Simulation summary

[hybrid DFT (HSE06)] MgCdSi2P4 (I-4) (remark: doubtful: it includes the strain energy of another functional's geometry): ΔE_mix vs. I4̄2d MgSiP₂ and I4̄2d CdSiP₂ = -2.515 meV/atom